Computed values

In-Ga-O in the amorphous phase (In:Ga at. ratio 1:5), O atom (bonded to 3 Ga; 3.11 Å from the defect) at an O vacancy (charge 0; the missing O was bonded to 3 Ga; nearest metals Ga at 1.4 Å, Ga at 1.7 Å, Ga at 2.8 Å, Ga at 3.1 Å and Ga at 3.3 Å) by r2SCAN (remark: not checked against measurements; a learned potential made the glass; includes a lasting rearrangement of the glass; with the core hole its sign may differ) => initial-state ΔBE(O 1s) vs. the O mean in the defect-free film 0.10 eV, initial-state ΔBE(O 1s) vs. the same atom without the defect -0.08 eV
amorphous multicomponent oxide with In, Ga and Zn cations in a mole ratio of 10:1:1, O atom (bonded to 4 In; 3.23 Å from the defect) at an O vacancy holding two H (charge 0; as two H on metals; the missing O was bonded to 2 Ga and 1 Zn; nearest metals Ga at 1.6 Å, Ga at 2.1 Å, Zn at 2.1 Å, Ga at 3.2 Å and In at 3.5 Å) by r2SCAN (remark: not checked against measurements; a learned potential made the glass; includes a lasting rearrangement of the glass; with the core hole its sign may differ) => initial-state ΔBE(O 1s) vs. the O mean in the defect-free film 0.03 eV, initial-state ΔBE(O 1s) vs. the same atom without the defect -0.18 eV
amorphous multicomponent oxide with In, Ga and Zn cations in a mole ratio of 1:4:1, O atom (bonded to 2 Ga and 1 Zn; 3.65 Å from the defect) at an O vacancy holding one H (charge -1; as H on metal; the missing O was bonded to 3 Ga; nearest metals Ga at 1.5 Å, Ga at 2.1 Å, Ga at 2.4 Å, Ga at 3.7 Å and Ga at 3.8 Å) by r2SCAN (remark: not checked against measurements; a learned potential made the glass; metals trap two of the electrons, and in HSE06 such forms are almost never as stable as charge +1; without the cell's charged background, about 0.2 eV higher per unit of positive charge; with the core hole its sign may differ) => initial-state ΔBE(O 1s) vs. the O mean in the defect-free film -0.03 eV, initial-state ΔBE(O 1s) vs. the same atom without the defect 0.01 eV
In-Ga-O in the amorphous phase (In:Ga at. ratio 1:2), O atom (bonded to 1 In and 2 Ga; 3.63 Å from the defect) at interstitial H (charge +1; as a hydroxyl; nearest metals Ga at 2.3 Å, Ga at 2.4 Å, In at 2.5 Å, Ga at 3.0 Å and In at 3.0 Å) by r2SCAN (remark: not checked against measurements; a learned potential made the glass; without the cell's charged background, about 0.2 eV higher per unit of positive charge; with the core hole its sign may differ) => initial-state ΔBE(O 1s) vs. the O mean in the defect-free film 0.07 eV, initial-state ΔBE(O 1s) vs. the same atom without the defect 0.09 eV
amorphous In-Ga-Zn oxide (In:Ga:Zn = 1:3:6), O atom (bonded to 1 Ga and 3 Zn; 3.25 Å from the defect) at an O vacancy holding one H (charge +1; as H on metal; the missing O was bonded to 4 Zn; nearest metals Zn at 1.8 Å, Zn at 2.1 Å, Zn at 2.7 Å, Zn at 2.8 Å and Ga at 3.5 Å) by r2SCAN (remark: not checked against measurements; a learned potential made the glass; without the cell's charged background, about 0.2 eV higher per unit of positive charge; with the core hole its sign may differ) => initial-state ΔBE(O 1s) vs. the O mean in the defect-free film -0.23 eV, initial-state ΔBE(O 1s) vs. the same atom without the defect 0.27 eV
a-InGaZnO4 obtained at a quenching rate of 3 K ps⁻¹, O atom (neighbours Ga at 1.96 Å (which has 4 O), In at 2.09 Å (5 O), In at 2.17 Å (5 O), Zn at 2.25 Å (5 O); 1.8 Å from the defect) at an O vacancy (charge +2; the missing O was bonded to 2 In and 1 Ga; nearest metals In at 2.0 Å, Ga at 2.1 Å, Ga at 2.5 Å, In at 2.7 Å and Ga at 3.3 Å) by r2SCAN (remark: not checked against measurements; a learned potential made the glass; without the cell's charged background, about 0.2 eV higher per unit of positive charge; with the core hole its sign may differ) => initial-state ΔBE(O 1s) vs. the O mean in the defect-free film 0.66 eV, initial-state ΔBE(O 1s) vs. the same atom without the defect 0.89 eV
amorphous In-Ga-Zn oxide (In:Ga:Zn = 1:1:2), O atom (bonded to 1 In, 1 Ga and 1 Zn; 2.72 Å from the defect) at an O vacancy holding one H (charge -1; as H on metal; the missing O was bonded to 1 Ga and 2 Zn; nearest metals Zn at 1.6 Å, Ga at 1.7 Å, Zn at 2.1 Å, Zn at 3.2 Å and Ga at 3.3 Å) by r2SCAN (remark: not checked against measurements; a learned potential made the glass; it may ionize in a larger cell; metals trap two of the electrons, and in HSE06 such forms are almost never as stable as charge +1; without the cell's charged background, about 0.2 eV higher per unit of positive charge; with the core hole its sign may differ) => initial-state ΔBE(O 1s) vs. the O mean in the defect-free film 0.00 eV, initial-state ΔBE(O 1s) vs. the same atom without the defect -0.22 eV
In-Zn-O in the amorphous phase (In:Zn at. ratio 1:2), O atom (bonded to 2 In and 2 Zn; 3.92 Å from the defect) at an O vacancy holding two H (charge +2; as one H on metal and a hydroxyl; the missing O was bonded to 1 In and 3 Zn; nearest metals Zn at 1.9 Å, Zn at 2.0 Å, In at 2.2 Å, Zn at 2.2 Å and Zn at 2.8 Å) by r2SCAN (remark: not checked against measurements; a learned potential made the glass; without the cell's charged background, about 0.2 eV higher per unit of positive charge; with the core hole its sign may differ) => initial-state ΔBE(O 1s) vs. the O mean in the defect-free film -0.62 eV, initial-state ΔBE(O 1s) vs. the same atom without the defect -0.04 eV
In-Zn-O in the amorphous phase (In:Zn at. ratio 2:1), O atom (bonded to 3 In and 1 Zn; 3.81 Å from the defect) at interstitial H (charge +1; as a hydroxyl; nearest metals Zn at 2.4 Å, In at 2.6 Å, In at 2.8 Å, In at 2.8 Å and In at 3.4 Å) by r2SCAN (remark: not checked against measurements; a learned potential made the glass; includes a lasting rearrangement of the glass; without the cell's charged background, about 0.2 eV higher per unit of positive charge; with the core hole its sign may differ) => initial-state ΔBE(O 1s) vs. the O mean in the defect-free film -0.08 eV, initial-state ΔBE(O 1s) vs. the same atom without the defect 0.04 eV
amorphous multicomponent oxide with In, Ga and Zn cations in a mole ratio of 2:1:3, O atom (bonded to 3 Zn; 2.30 Å from the defect) at interstitial H (charge +1; as a hydroxyl; nearest metals Ga at 2.4 Å, Zn at 2.6 Å, Zn at 2.7 Å, In at 2.7 Å and Ga at 3.0 Å) by r2SCAN (remark: not checked against measurements; a learned potential made the glass; without the cell's charged background, about 0.2 eV higher per unit of positive charge; with the core hole its sign may differ) => initial-state ΔBE(O 1s) vs. the O mean in the defect-free film 0.08 eV, initial-state ΔBE(O 1s) vs. the same atom without the defect 0.06 eV
In-Ga-O in the amorphous phase (In:Ga at. ratio 2:1), O atom (bonded to 2 In and 2 Ga; 2.81 Å from the defect) at an O vacancy holding one H (charge -1; as H on metal; the missing O was bonded to 2 In and 2 Ga; nearest metals In at 1.6 Å, In at 2.0 Å, Ga at 2.2 Å, Ga at 3.0 Å and Ga at 3.3 Å) by r2SCAN (remark: not checked against measurements; a learned potential made the glass; it may ionize in a larger cell; metals trap two of the electrons, and in HSE06 such forms are almost never as stable as charge +1; includes a lasting rearrangement of the glass; without the cell's charged background, about 0.2 eV higher per unit of positive charge; with the core hole its sign may differ) => initial-state ΔBE(O 1s) vs. the O mean in the defect-free film 0.41 eV, initial-state ΔBE(O 1s) vs. the same atom without the defect -0.37 eV
In-Zn-O in the amorphous phase (In:Zn at. ratio 1:1), O atom (bonded to 2 In and 2 Zn; 2.96 Å from the defect) at an O vacancy with one H 2.0 Å away (charge -1; as H on metal; the missing O was bonded to 3 In and 1 Zn; the metals nearest to the vacant site are Zn at 1.5 Å, In at 2.0 Å, In at 2.3 Å, In at 2.8 Å and In at 3.0 Å) by r2SCAN (remark: not checked against measurements; a learned potential made the glass; it may ionize in a larger cell; metals trap two of the electrons, and in HSE06 such forms are almost never as stable as charge +1; without the cell's charged background, about 0.2 eV higher per unit of positive charge; with the core hole its sign may differ) => initial-state ΔBE(O 1s) vs. the O mean in the defect-free film -0.19 eV, initial-state ΔBE(O 1s) vs. the same atom without the defect -0.06 eV
amorphous multicomponent oxide with In, Ga and Zn cations in a mole ratio of 3:1:2, O atom (bonded to 2 In and 2 Ga; 2.82 Å from the defect) at interstitial H (charge +1; as a hydroxyl; nearest metals In at 2.5 Å, Ga at 2.5 Å, In at 2.6 Å, In at 2.7 Å and Zn at 2.8 Å) by r2SCAN (remark: not checked against measurements; a learned potential made the glass; without the cell's charged background, about 0.2 eV higher per unit of positive charge; with the core hole its sign may differ) => initial-state ΔBE(O 1s) vs. the O mean in the defect-free film 0.04 eV, initial-state ΔBE(O 1s) vs. the same atom without the defect -0.06 eV
In-Ga-O in the amorphous phase (In:Ga at. ratio 3:1), O atom (bonded to 2 In and 1 Ga; 3.75 Å from the defect) at interstitial H (charge -1; as a hydroxyl; nearest metals In at 2.4 Å, Ga at 2.6 Å, In at 2.6 Å, In at 2.7 Å and In at 2.8 Å) by r2SCAN (remark: not checked against measurements; a learned potential made the glass; it may ionize in a larger cell; metals trap two of the electrons, and in HSE06 such forms are almost never as stable as charge +1; without the cell's charged background, about 0.2 eV higher per unit of positive charge; with the core hole its sign may differ) => initial-state ΔBE(O 1s) vs. the O mean in the defect-free film 0.19 eV, initial-state ΔBE(O 1s) vs. the same atom without the defect 0.07 eV
amorphous Ga-Zn oxide (Ga:Zn = 1:5), O atom (bonded to 2 Ga and 1 Zn; 3.42 Å from the defect) at interstitial H (charge -1; as a hydroxyl; nearest metals Zn at 2.3 Å, Zn at 2.4 Å, Zn at 2.5 Å, Ga at 2.5 Å and Zn at 2.7 Å) by r2SCAN (remark: not checked against measurements; a learned potential made the glass; metals trap two of the electrons, and in HSE06 such forms are almost never as stable as charge +1; includes a lasting rearrangement of the glass; without the cell's charged background, about 0.2 eV higher per unit of positive charge; with the core hole its sign may differ) => initial-state ΔBE(O 1s) vs. the O mean in the defect-free film 0.16 eV, initial-state ΔBE(O 1s) vs. the same atom without the defect 0.03 eV
In-Zn-O in the amorphous phase (In:Zn at. ratio 5:1), O atom (bonded to 3 In and 1 Zn; 2.96 Å from the defect) at an O vacancy (charge +2; the missing O was bonded to 3 In and 1 Zn; nearest metals Zn at 1.3 Å, In at 2.3 Å, In at 2.4 Å, In at 2.9 Å and Zn at 3.2 Å) by r2SCAN (remark: not checked against measurements; a learned potential made the glass; includes a lasting rearrangement of the glass; without the cell's charged background, about 0.2 eV higher per unit of positive charge; with the core hole its sign may differ) => initial-state ΔBE(O 1s) vs. the O mean in the defect-free film 0.33 eV, initial-state ΔBE(O 1s) vs. the same atom without the defect 0.21 eV
Ga-Zn-O in the amorphous phase (Ga:Zn at. ratio 5:1), O atom (bonded to 2 Ga and 1 Zn; 3.25 Å from the defect) at an O vacancy (charge +2; the missing O was bonded to 3 Ga; nearest metals Ga at 2.2 Å, Ga at 2.3 Å, Ga at 2.4 Å, Ga at 2.9 Å and Ga at 3.3 Å) by r2SCAN (remark: not checked against measurements; a learned potential made the glass; without the cell's charged background, about 0.2 eV higher per unit of positive charge; with the core hole its sign may differ) => initial-state ΔBE(O 1s) vs. the O mean in the defect-free film -0.14 eV, initial-state ΔBE(O 1s) vs. the same atom without the defect 0.37 eV
amorphous multicomponent oxide with In, Ga and Zn cations in a mole ratio of 2:3:1, O atom (bonded to 2 In and 2 Zn; 2.51 Å from the defect) at an O vacancy holding one H (charge +1; as H on metal; the missing O was bonded to 2 Ga and 1 Zn; nearest metals Ga at 1.7 Å, Ga at 1.7 Å, Zn at 2.6 Å, Ga at 3.5 Å and Zn at 3.5 Å) by r2SCAN (remark: not checked against measurements; a learned potential made the glass; includes a lasting rearrangement of the glass; without the cell's charged background, about 0.2 eV higher per unit of positive charge; with the core hole its sign may differ) => initial-state ΔBE(O 1s) vs. the O mean in the defect-free film -0.40 eV, initial-state ΔBE(O 1s) vs. the same atom without the defect -0.12 eV
amorphous Ga2O3, O atom (bonded to 3 Ga; 2.56 Å from the defect) at an O vacancy holding one H (charge +1; as H on metal; the missing O was bonded to 3 Ga; nearest metals Ga at 1.9 Å, Ga at 2.0 Å, Ga at 2.4 Å, Ga at 2.8 Å and Ga at 3.6 Å) by r2SCAN (remark: not checked against measurements; a learned potential made the glass; without the cell's charged background, about 0.2 eV higher per unit of positive charge; with the core hole its sign may differ) => initial-state ΔBE(O 1s) vs. the O mean in the defect-free film 0.95 eV, initial-state ΔBE(O 1s) vs. the same atom without the defect 0.52 eV
amorphous multicomponent oxide with In, Ga and Zn cations in a mole ratio of 2:1:2, O atom (bonded to 1 In, 1 Ga and 2 Zn; to 1 In and 2 Zn without the defect; 3.12 Å from the defect) at interstitial H (charge +1; as a hydroxyl; nearest metals Zn at 2.5 Å, Zn at 2.6 Å, In at 2.8 Å, In at 2.8 Å and In at 3.2 Å) by r2SCAN (remark: not checked against measurements; a learned potential made the glass; includes a lasting rearrangement of the glass; without the cell's charged background, about 0.2 eV higher per unit of positive charge; with the core hole its sign may differ) => initial-state ΔBE(O 1s) vs. the O mean in the defect-free film 0.15 eV, initial-state ΔBE(O 1s) vs. the same atom without the defect 0.63 eV
amorphous multicomponent oxide with In, Ga and Zn cations in a mole ratio of 4:1:1, O atom (bonded to 4 In; 3.91 Å from the defect) at interstitial H (charge -1; as a hydroxyl; nearest metals In at 2.5 Å, In at 2.5 Å, Zn at 2.5 Å, In at 2.8 Å and In at 3.0 Å) by r2SCAN (remark: not checked against measurements; a learned potential made the glass; metals trap two of the electrons, and in HSE06 such forms are almost never as stable as charge +1; includes a lasting rearrangement of the glass; without the cell's charged background, about 0.2 eV higher per unit of positive charge; with the core hole its sign may differ) => initial-state ΔBE(O 1s) vs. the O mean in the defect-free film 0.37 eV, initial-state ΔBE(O 1s) vs. the same atom without the defect 0.23 eV
Ga-Zn-O in the amorphous phase (Ga:Zn at. ratio 2:1), O atom (bonded to 2 Ga and 1 Zn; 3.27 Å from the defect) at an O vacancy (charge 0; the missing O was bonded to 2 Ga and 1 Zn; nearest metals Ga at 1.6 Å, Zn at 1.8 Å, Ga at 2.3 Å, Ga at 2.5 Å and Zn at 3.4 Å) by r2SCAN (remark: not checked against measurements; a learned potential made the glass; with the core hole its sign may differ) => initial-state ΔBE(O 1s) vs. the O mean in the defect-free film -0.27 eV, initial-state ΔBE(O 1s) vs. the same atom without the defect -0.34 eV
amorphous multicomponent oxide with In, Ga and Zn cations in a mole ratio of 2:1:1, O atom (bonded to 3 In; 3.16 Å from the defect) at an O vacancy with one H 2.6 Å away (charge -1; as H on metal; the missing O was bonded to 2 In and 2 Zn; the metals nearest to the vacant site are Zn at 1.6 Å, In at 1.9 Å, In at 2.1 Å, Zn at 2.5 Å and Zn at 3.5 Å) by r2SCAN (remark: not checked against measurements; a learned potential made the glass; metals trap two of the electrons, and in HSE06 such forms are almost never as stable as charge +1; without the cell's charged background, about 0.2 eV higher per unit of positive charge; with the core hole its sign may differ) => initial-state ΔBE(O 1s) vs. the O mean in the defect-free film -0.43 eV, initial-state ΔBE(O 1s) vs. the same atom without the defect 0.04 eV
In-Zn-O in the amorphous phase (In:Zn at. ratio 1:3), O atom (bonded to 3 In and 1 Zn; to 3 In and 2 Zn without the defect; 2.93 Å from the defect) at an O vacancy (charge +2; the missing O was bonded to 1 In and 3 Zn; nearest metals Zn at 2.2 Å, Zn at 2.4 Å, Zn at 2.4 Å, In at 2.6 Å and Zn at 3.1 Å) by r2SCAN (remark: not checked against measurements; a learned potential made the glass; without the cell's charged background, about 0.2 eV higher per unit of positive charge; with the core hole its sign may differ) => initial-state ΔBE(O 1s) vs. the O mean in the defect-free film 0.29 eV, initial-state ΔBE(O 1s) vs. the same atom without the defect 0.27 eV
amorphous multicomponent oxide with In, Ga and Zn cations in a mole ratio of 5:1:3, O atom (bonded to 3 In and 1 Zn; 3.92 Å from the defect) at an O vacancy with one H 2.4 Å away (charge -1; as H on metal; the missing O was bonded to 2 In, 1 Ga and 1 Zn; the metals nearest to the vacant site are In at 1.5 Å, In at 1.8 Å, Zn at 2.6 Å, Ga at 2.9 Å and Zn at 3.7 Å) by r2SCAN (remark: not checked against measurements; a learned potential made the glass; it may ionize in a larger cell; metals trap two of the electrons, and in HSE06 such forms are almost never as stable as charge +1; without the cell's charged background, about 0.2 eV higher per unit of positive charge; with the core hole its sign may differ) => initial-state ΔBE(O 1s) vs. the O mean in the defect-free film -0.18 eV, initial-state ΔBE(O 1s) vs. the same atom without the defect 0.01 eV
In-Ga-O in the amorphous phase (In:Ga at. ratio 1:1), O atom (bonded to 3 In; 3.34 Å from the defect) at an O vacancy holding one H (charge -1; as H on metal; the missing O was bonded to 2 In and 1 Ga; nearest metals Ga at 1.9 Å, In at 2.3 Å, In at 2.5 Å, In at 3.6 Å and Ga at 3.7 Å) by r2SCAN (remark: not checked against measurements; a learned potential made the glass; it may ionize in a larger cell; metals trap two of the electrons, and in HSE06 such forms are almost never as stable as charge +1; without the cell's charged background, about 0.2 eV higher per unit of positive charge; with the core hole its sign may differ) => initial-state ΔBE(O 1s) vs. the O mean in the defect-free film -0.19 eV, initial-state ΔBE(O 1s) vs. the same atom without the defect 0.11 eV
amorphous Ga-Zn oxide (Ga:Zn = 1:2), O atom (bonded to 1 Ga and 2 Zn; 2.61 Å from the defect) at interstitial H (charge -1; as a hydroxyl; nearest metals Zn at 2.4 Å, Zn at 2.4 Å, Ga at 2.5 Å, Zn at 2.9 Å and Zn at 3.1 Å) by r2SCAN (remark: not checked against measurements; a learned potential made the glass; metals trap two of the electrons, and in HSE06 such forms are almost never as stable as charge +1; includes a lasting rearrangement of the glass; without the cell's charged background, about 0.2 eV higher per unit of positive charge; with the core hole its sign may differ) => initial-state ΔBE(O 1s) vs. the O mean in the defect-free film -0.38 eV, initial-state ΔBE(O 1s) vs. the same atom without the defect 0.04 eV
amorphous multicomponent oxide with In, Ga and Zn cations in a mole ratio of 1:3:2, O atom (bonded to 3 Ga; 3.63 Å from the defect) at interstitial H (charge -1; as a hydroxyl; nearest metals Zn at 2.4 Å, Ga at 2.4 Å, In at 2.7 Å, Zn at 2.8 Å and Zn at 2.8 Å) by r2SCAN (remark: not checked against measurements; a learned potential made the glass; metals trap two of the electrons, and in HSE06 such forms are almost never as stable as charge +1; without the cell's charged background, about 0.2 eV higher per unit of positive charge; with the core hole its sign may differ) => initial-state ΔBE(O 1s) vs. the O mean in the defect-free film 0.04 eV, initial-state ΔBE(O 1s) vs. the same atom without the defect 0.15 eV
amorphous Ga-Zn oxide (Ga:Zn = 1:1), O atom (bonded to 2 Ga and 1 Zn; 3.85 Å from the defect) at interstitial H (charge +1; as a hydroxyl; nearest metals Ga at 2.4 Å, Ga at 2.5 Å, Ga at 2.6 Å, Zn at 2.9 Å and Zn at 3.1 Å) by r2SCAN (remark: not checked against measurements; a learned potential made the glass; includes a lasting rearrangement of the glass; without the cell's charged background, about 0.2 eV higher per unit of positive charge; with the core hole its sign may differ) => initial-state ΔBE(O 1s) vs. the O mean in the defect-free film 0.04 eV, initial-state ΔBE(O 1s) vs. the same atom without the defect -0.07 eV
amorphous In-Ga-Zn oxide (In:Ga:Zn = 5:1:6), O atom (bonded to 2 In and 2 Ga; 3.56 Å from the defect) at an O vacancy (charge 0; the missing O was bonded to 3 In; nearest metals In at 1.5 Å, In at 2.2 Å, In at 2.6 Å, In at 3.5 Å and Zn at 3.5 Å) by r2SCAN (remark: not checked against measurements; a learned potential made the glass; includes a lasting rearrangement of the glass; with the core hole its sign may differ) => initial-state ΔBE(O 1s) vs. the O mean in the defect-free film 0.79 eV, initial-state ΔBE(O 1s) vs. the same atom without the defect -0.14 eV
amorphous multicomponent oxide with In, Ga and Zn cations in a mole ratio of 3:1:1, O atom (bonded to 3 In and 1 Zn; 3.68 Å from the defect) at an O vacancy with one H 3.9 Å away (charge +1; as H on metal; the missing O was bonded to 1 In and 3 Zn; the metals nearest to the vacant site are Zn at 2.0 Å, Zn at 2.1 Å, Zn at 2.4 Å, In at 2.5 Å and In at 3.0 Å) by r2SCAN (remark: not checked against measurements; a learned potential made the glass; without the cell's charged background, about 0.2 eV higher per unit of positive charge; with the core hole its sign may differ) => initial-state ΔBE(O 1s) vs. the O mean in the defect-free film 0.03 eV, initial-state ΔBE(O 1s) vs. the same atom without the defect 0.10 eV
amorphous multicomponent oxide with In, Ga and Zn cations in a mole ratio of 1:1:4, O atom (bonded to 1 In, 1 Ga and 1 Zn; 3.11 Å from the defect) at interstitial H (charge -1; as H on metal; nearest metals Zn at 1.6 Å, Zn at 1.7 Å, Ga at 3.0 Å, Ga at 3.1 Å and Zn at 3.6 Å) by r2SCAN (remark: not checked against measurements; a learned potential made the glass; usually not the lowest form at this charge; without the cell's charged background, about 0.2 eV higher per unit of positive charge; with the core hole its sign may differ) => initial-state ΔBE(O 1s) vs. the O mean in the defect-free film 0.26 eV, initial-state ΔBE(O 1s) vs. the same atom without the defect -0.08 eV